Formula; System; Method; Remark; Result
gaseous butyrolactone; name: γ-butyrolactone; PBE0-D3(BJ)//ωB97X-D3(BJ); -; "vertical IP 10.10 eV; adiabatic ionization energy (AIE) 9.77 eV"
unsupported (100) nanosheet comprising 8 cationic layers of t-ZrO2 (P42/nmc); indexed with a = 3.6 Å, b = 3.6 Å, c = 5.2 Å, coverage of 3 NH3 per 37 Å² on each surface; LDA on r2SCAN+rVV10 geometries; "not checked against measurements; rough, as the bare film leaves this phase"; average adsorption energy E_ads per NH3 molecule, referenced to the clean slab (negative if favourable) -1.082 eV
B-O5Ta2; Pt_i center, μ_i = μ_i(pure element) for every species; r2SCAN with HSE06 band edges; "a lower state may be missing; an unsure finite-size correction; not checked against measurements"; "defect formation enthalpy with the Fermi energy at midgap 2.21 eV; preferred defect charge q with the electron chemical potential at mid-gap 4 e"
NO adsorbed on hydroxylated m-HfO2(-111), 2.3 terminal + 2.3 bridging OH nm⁻²; coverage 0.76 × 10¹⁴ cm⁻², molecular state; r2SCAN+rVV10; not checked against measurements; adsorption energy, negative when adsorption is favourable -0.58 eV
amorphous mixed oxide of indium, gallium and zinc in the atomic proportions 3:1:2; "O atom (neighbours Ga at 1.87 Å (which has 4 O), In at 2.17 Å (5 O), In at 2.17 Å (5 O); 2.91 Å from the defect) at an O vacancy (charge +2; the missing O was bonded to 1 In, 1 Ga and 2 Zn; nearest metals Zn at 2.3 Å, In at 2.7 Å, Zn at 2.7 Å, Ga at 2.9 Å and Ga at 3.3 Å)"; r²SCAN; "not checked against measurements; a learned potential made the glass; without the cell's charged background, about 0.2 eV higher per unit of positive charge; with the core hole its sign may differ"; "initial-state O 1s core-level shift (CLS) from the mean O binding energy in the defect-free film 0.22 eV; O 1s binding energy shift without final-state effects, relative to the same atom in the absence of the defect 0.38 eV"
amorphous mixed oxide of indium, gallium and zinc in the atomic proportions 1:1:2; "O atom (bonded to 1 In and 2 Ga; 3.17 Å from the defect) at interstitial H (charge +1; as a hydroxyl; nearest metals In at 2.5 Å, Zn at 2.5 Å, In at 2.7 Å, In at 2.7 Å and Zn at 2.7 Å)"; HSE06 on r2SCAN geometries; "such values missed their lab check; a learned potential made the glass"; ¹⁷O quadrupole coupling constant (C_Q) 5.75 MHz
non-crystalline Al2O3 with 7.2 surface OH groups per square nanometer; "reaction O-H* + MoO2Cl2 → O-MoO2Cl* + HCl at a full inhibitor layer of iodoethane (bound by EtI + H* → C2H5* + HI; 4.5 per nm²), supercell area of 1.11 nm²"; HSE06-D3(BJ)//r2SCAN+rVV10; "not checked against measurements; a higher saddle may lie on the way; an unconfirmed saddle; one patch of a glass that a learned potential made; the slab has a lower form"; "saddle-point energy relative to the isolated reactants -0.53 eV; ΔE‡ (from the adsorbed state) 0.53 eV"
cation-deficient wurtzite GaN with 4.17% of cation sites vacant to compensate Ge on 12.5% of cation sites; no applied stress, one SQS realization with cell contents Ga40Ge6N48; GGA-PBEsol; not checked against measurements; "low-frequency dielectric constant for E ⊥ c, clamped cell 10.40; static dielectric constant along c at fixed strain 11.49"
gaseous GeCl(NH2)2; name: diamidochlorogermanium; binary-encounter-Bethe (BEB) theory on Hartree-Fock orbitals with an ωB97M-V threshold; not checked against measurements; "Maxwellian-averaged ionization rate coefficient at an electron temperature of 2 eV 3.4e-16 m³/s; Maxwellian-averaged ionization rate coefficient at an electron temperature of 3 eV 2.5e-15 m³/s; Maxwellian-averaged ionization rate coefficient at an electron temperature of 5 eV 1.6e-14 m³/s; Maxwellian-averaged ionization rate coefficient at an electron temperature of 10 eV 8e-14 m³/s"
chlorine-passivated Si0.5Ge0.5(100)-2×1 surface with a single Cl bonded to every dimer atom; "etch step (*Ge)2SiCl2 + HCl(g) → (*Ge)SiCl3 + *GeH (HCl breaking the Si-Ge back bond; once the site has reacted with 1 HCl), reacting Si: initial d(Si-Cl) = 2.05, 2.07 Å, d(Si-Ge) = 2.40, 2.41 Å, 2.41 Å bond broken, 1.22 nm² supercell"; RPBE//r2SCAN+rVV10; "r2SCAN+rVV10 missed its lab check on barriers; includes the strain of a crowded layer; one random arrangement of the alloy; other bonds change too"; energy barrier for the reverse reaction 1.04 eV
gas-phase reaction Sb(NEtMe)3 + NH3 → Sb(NH2)(NEtMe)2 + HNEtMe; -; transition-state theory on r2SCAN-D4//PBE0-D3(BJ); "not checked against measurements; the barrier from the reactants' complex may be much higher"; "log10(k_obs/s⁻¹) under pseudo-first-order conditions, 100 Pa co-reactant, 200 °C -5.2; log10(k_obs/s⁻¹) under pseudo-first-order conditions, 100 Pa co-reactant, 300 °C -3.9; log10(k_obs/s⁻¹) under pseudo-first-order conditions, 100 Pa co-reactant, 400 °C -3.0"
ferroelectric Pca2_1 Hf0.5Zr0.5O2(111) film sandwiched between Ru(0001) electrodes under short-circuit conditions; 6 cation planes thick, ordered alloy, hcp Ru strained to fit the film, abrupt single-domain model, polarization counted from cubic fluorite, with 1/4 O removed for each outermost cation at its top interface, polarized away from the top interface; r2SCAN+rVV10; "not checked against measurements; includes any change in the interface's reconstruction"; energy relative to the stoichiometric interface (O2 reference at 0 K, uncorrected) 3.85 eV per O removed
amorphous In-Ga oxide (In:Ga = 1:2); random atom, defect-free; HSE06 ΔSCF on r2SCAN geometries; "not checked against measurements; a learned potential made the glass"; "highest of 4 site-resolved indium 3d binding-energy shifts, with the indium mean in the defect-free film taken as zero 0.39 eV; 1σ spread of the In 3d core-level binding-energy shift over 4 sites 0.23 eV; average O 1s chemical shift from the mean oxygen binding energy in the defect-free film (16 sites) -0.03 eV; O 1s BE shift vs. the defect-free film's O mean (lowest of 16 sites) -0.64 eV; highest of 16 site-resolved oxygen 1s binding-energy shifts, with the oxygen mean in the defect-free film taken as zero 0.48 eV; 1σ spread of the O 1s core-level binding-energy shift over 16 sites 0.36 eV"
hydroxylated hexagonal La2O3(0001), with 10.0 OH per nm²; "Zr atom (in C9H17N2Zr; bonded to 2 N and 5 C, and to 2 O of the surface) of the adsorbed product of the step O-H* + ZrCp(NMe2)3 → O-Zr(C5H5)(NMe2)2* + HNMe2, coverage 0.83 per nm²"; HSE06 ΔSCF on r2SCAN+rVV10 geometries; "its lab check passed, but had no case like this; one of several forms of this termination; the surface is metastable, as it has a lower form; its calibration, in a metal, may not carry over; the product may have lower forms; a little less sure, as it converged slowly; less sure for a transition metal in a compound"; Zr 3d5/2 binding energy (referenced to the vacuum level of the adsorbate-free surface, calibrated to one measured line) 184.45 eV
Ga(OH)2(H2O)-OZn(OH)(H2O)2 + H3PO4 reaction in water (Ga-O cleavage, cluster model of In, Ga, Zn or Sn oxide, e.g. IGZO, ITO); explicit solvation by 3 further H2O, 1 mol dm⁻³ etchant, mechanism in which the metal first coordinates the new ligand; ωB97M-V/SMD//B3LYP-D4; "this method missed its lab check; the metal has fewer neighbors than in many solids, so may react far more easily than its film; the metal may hold too few waters; ωB97M-V's barriers on metals are below measured ones; forms with a further bridge, which can be much lower, were left out"; "ΔG‡(25 °C, largest rise from reactants or any earlier minimum) 45.2 kJ mol⁻¹; per-bond log10 TST rate (rate in s⁻¹) for 1 M etchant at T = 25 °C 4.9"
single Ir adatom at a close-packed step of Cu(100); -; transition-state theory on RPBE with r2SCAN+rVV10's prefactor; "the same calculation in r2SCAN+rVV10 missed its lab check on barriers; the adatom is metastable, as it's lower once it enters or rearranges the surface"; "jump rate per path over the step edge to the lower terrace at 25 °C 2.8e-16 s⁻¹; jump rate per path over the step edge to the lower terrace at 100 °C 1.3e-10 s⁻¹; jump rate per path over the step edge to the lower terrace at 250 °C 0.00036 s⁻¹; jump rate per path over the step edge to the lower terrace at 400 °C 1.4 s⁻¹"